{"formula": "KNaWBr6", "sg": "P-31c, #163", "xc": "r2SCAN+U+rVV10 shifted to the HSE06 gap", "calculated offset of the absorption onset above the band gap [eV]": 0.26, "threshold energy for direct absorption of 10 per micrometer [eV]": 3.43, "589 nm absorption coefficient due to k-conserving transitions [per μm]": 3.4, "maximum theoretical PV efficiency for a 0.5-micrometer-thick absorber (direct absorption only) [%]": 21.9}
{"formula": "Mg2NbNi3Sb3", "sg": "Cc, #9", "xc": "r2SCAN shifted to the HSE06 gap", "calculated offset of the absorption onset above the band gap [eV]": 0.44, "threshold energy for direct absorption of 10 per micrometer [eV]": 1.22, "589 nm absorption coefficient due to k-conserving transitions [per μm]": 46, "maximum theoretical PV efficiency for a 0.5-micrometer-thick absorber (direct absorption only) [%]": 17.3}
{"formula": "SnS2", "sg": "R-3m, #166", "xc": "r2SCAN+rVV10 shifted to the HSE06 gap", "calculated offset of the absorption onset above the band gap [eV]": 0.81, "threshold energy for direct absorption of 10 per micrometer [eV]": 3.70, "589 nm absorption coefficient due to k-conserving transitions [per μm]": 0.00, "maximum theoretical PV efficiency for a 0.5-micrometer-thick absorber (direct absorption only) [%]": 7.3}
{"formula": "Bi3SbTe6", "sg": "P21/m, #11", "xc": "r2SCAN+rVV10 shifted to the HSE06 gap", "calculated offset of the absorption onset above the band gap [eV]": 0.11, "threshold energy for direct absorption of 10 per micrometer [eV]": 1.32, "589 nm absorption coefficient due to k-conserving transitions [per μm]": 63, "maximum theoretical PV efficiency for a 0.5-micrometer-thick absorber (direct absorption only) [%]": 27.8}
{"formula": "CsPb", "sg": "I41/acd, #142", "xc": "r2SCAN shifted to the HSE06 gap", "calculated offset of the absorption onset above the band gap [eV]": 0.17, "threshold energy for direct absorption of 10 per micrometer [eV]": 1.45, "589 nm absorption coefficient due to k-conserving transitions [per μm]": 44, "maximum theoretical PV efficiency for a 0.5-micrometer-thick absorber (direct absorption only) [%]": 25.1}
{"formula": "AgCuAs2O6", "sg": "C2/c, #15", "xc": "r2SCAN shifted to the HSE06 gap", "calculated offset of the absorption onset above the band gap [eV]": 0.01, "threshold energy for direct absorption of 10 per micrometer [eV]": 2.81, "589 nm absorption coefficient due to k-conserving transitions [per μm]": 7.9, "maximum theoretical PV efficiency for a 0.5-micrometer-thick absorber (direct absorption only) [%]": 31.9}
{"formula": "TlMnBr6", "sg": "C2/m, #12", "xc": "r2SCAN+U+rVV10 shifted to the HSE06 gap", "calculated offset of the absorption onset above the band gap [eV]": 0.19, "threshold energy for direct absorption of 10 per micrometer [eV]": 1.43, "maximum theoretical PV efficiency for a 0.5-micrometer-thick absorber (direct absorption only) [%]": 26.6}
{"formula": "Cs3Sm2BiTe6", "sg": "C2/m, #12", "xc": "r2SCAN+rVV10 shifted to the HSE06 gap", "remark": "4f levels left out", "calculated offset of the absorption onset above the band gap [eV]": 0.33, "threshold energy for direct absorption of 10 per micrometer [eV]": 2.87, "589 nm absorption coefficient due to k-conserving transitions [per μm]": 0.00, "maximum theoretical PV efficiency for a 0.5-micrometer-thick absorber (direct absorption only) [%]": 6.0}
{"formula": "LiCdPaS4", "sg": "Imma, #74", "xc": "r2SCAN shifted to the HSE06 gap", "calculated offset of the absorption onset above the band gap [eV]": 0.30, "threshold energy for direct absorption of 10 per micrometer [eV]": 2.87, "589 nm absorption coefficient due to k-conserving transitions [per μm]": 0.00, "maximum theoretical PV efficiency for a 0.5-micrometer-thick absorber (direct absorption only) [%]": 7.9}
{"formula": "Ba3CaTe4", "sg": "P2/c", "xc": "r2SCAN+rVV10 shifted to the HSE06 gap", "calculated offset of the absorption onset above the band gap [eV]": 0.43, "threshold energy for direct absorption of 10 per micrometer [eV]": 2.92, "589 nm absorption coefficient due to k-conserving transitions [per μm]": 0.00, "maximum theoretical PV efficiency for a 0.5-micrometer-thick absorber (direct absorption only) [%]": 7.8}
{"formula": "CaAg2Se2", "sg": "P-3m1", "xc": "r2SCAN shifted to the HSE06 gap", "calculated offset of the absorption onset above the band gap [eV]": 0.07, "threshold energy for direct absorption of 10 per micrometer [eV]": 2.93, "589 nm absorption coefficient due to k-conserving transitions [per μm]": 5.9, "maximum theoretical PV efficiency for a 0.5-micrometer-thick absorber (direct absorption only) [%]": 29.3}
{"formula": "LiBaGaN2", "sg": "C2/m, #12", "xc": "r2SCAN shifted to the HSE06 gap", "calculated offset of the absorption onset above the band gap [eV]": 0.13, "threshold energy for direct absorption of 10 per micrometer [eV]": 3.42, "589 nm absorption coefficient due to k-conserving transitions [per μm]": 2.1, "maximum theoretical PV efficiency for a 0.5-micrometer-thick absorber (direct absorption only) [%]": 22.4}
{"formula": "CdZn2O3", "sg": "Cc, #9", "xc": "r2SCAN shifted to the HSE06 gap", "calculated offset of the absorption onset above the band gap [eV]": 0.01, "threshold energy for direct absorption of 10 per micrometer [eV]": 2.25, "589 nm absorption coefficient due to k-conserving transitions [per μm]": 8.9, "maximum theoretical PV efficiency for a 0.5-micrometer-thick absorber (direct absorption only) [%]": 28.2}
{"formula": "Tl3Ba2UTe6", "sg": "C2/m, #12", "xc": "r2SCAN+rVV10 shifted to the HSE06 gap", "calculated offset of the absorption onset above the band gap [eV]": 0.16, "threshold energy for direct absorption of 10 per micrometer [eV]": 1.26, "589 nm absorption coefficient due to k-conserving transitions [per μm]": 14, "maximum theoretical PV efficiency for a 0.5-micrometer-thick absorber (direct absorption only) [%]": 26.6}
{"formula": "CsKVCl6", "sg": "Cm", "xc": "r2SCAN+U+rVV10 shifted to the HSE06 gap", "calculated offset of the absorption onset above the band gap [eV]": 0.31, "threshold energy for direct absorption of 10 per micrometer [eV]": 2.95, "589 nm absorption coefficient due to k-conserving transitions [per μm]": 0.00, "maximum theoretical PV efficiency for a 0.5-micrometer-thick absorber (direct absorption only) [%]": 10.4}
{"formula": "Na3MnTi2Te6", "sg": "C2/m, #12", "xc": "r2SCAN+rVV10 shifted to the HSE06 gap", "calculated offset of the absorption onset above the band gap [eV]": 0.09, "threshold energy for direct absorption of 10 per micrometer [eV]": 1.03, "589 nm absorption coefficient due to k-conserving transitions [per μm]": 20, "maximum theoretical PV efficiency for a 0.5-micrometer-thick absorber (direct absorption only) [%]": 18.3}